monoclinic La$_{2}$BC (C2/m, no. 12) / r2SCAN meta-GGA (remark: the magnetic order is undecided) / net spin moment 0.04 μ_B/atom